Q: What does DFT-PBE give for GeO6S2 [#14]?
A: The formation energy from the elements is -1.22 eV atom⁻¹.

Task: estimate the DFT-PBEsol result for NbS2 [P42/mnm].
Answer: formation energy from the elements -0.95 eV atom⁻¹
Experiment gives NbS2 (phase not stated) a formation enthalpy of -356 kJ/mol (298.15 K).